LDA predicts that monoclinic NaAg₂TiF₇ (space group Cm, monoclinic) (remark: doubtful: it includes the strain energy of another functional's geometry) has a ΔE_f of -2.5 eV atom⁻¹.

SevenNet-l3i5 (machine-learned potential) gives cubic Laves phase SrPd₂ (space group Fd3̄m, cubic) a ΔE_f of -0.6 eV atom⁻¹.

GGA-PBEsol predicts that orthorhombic V₂Ni₂PtPd (space group Pmm2, orthorhombic) has a ΔE_f of -0.4 eV atom⁻¹.

LDA predicts that hexagonal ZnWN₂ (space group P6₃/mmc, hexagonal) (remark: doubtful: it includes the strain energy of another functional's geometry) has a ΔE_f of -0.9 eV atom⁻¹.

optB88-vdW predicts that tetragonal Rb₂TiBr₄Cl₂ (space group I4/mmm, tetragonal) has a ΔE_f of -2.0 eV atom⁻¹.

LDA gives tetragonal Cs₄Ca₂MgZnAs₄ (space group I4̄2m, tetragonal) (remark: doubtful: it includes the strain energy of another functional's geometry) a ΔE_f of -0.7 eV atom⁻¹.

GGA-PBEsol gives tetragonal B₂CSe (space group I4̄2d, tetragonal) a ΔE_f of 0.0 eV atom⁻¹.

HSE predicts that orthorhombic TaZr₃C₂N₂ (space group Cmmm, orthorhombic) has a ΔE_f of -1.4 eV atom⁻¹.

LAK predicts that GaPbO3 (space group P-31m) (remark: doubtful: it includes the strain energy of another functional's geometry) has a ΔE_f of -1.5 eV atom⁻¹.

HSE predicts that tetragonal VRuTaO₆ (space group P4₂nm, tetragonal) (remark: doubtful: it includes the strain energy of another functional's geometry) has a ΔE_f of -2.3 eV atom⁻¹.

LDA predicts that rhombohedral SrMgTe₂ (space group R3̄m, rhombohedral) (remark: doubtful: it includes the strain energy of another functional's geometry) has a ΔE_f of -1.3 eV atom⁻¹.

In the lab, La2O3 (hexagonal, P-3m1) shows a formation enthalpy of -428.7 kcal/mol (298.15 K). GGA-PBEsol gives rhombohedral La₂O₃ (space group R3̄c, rhombohedral) a ΔE_f of -3.4 eV atom⁻¹.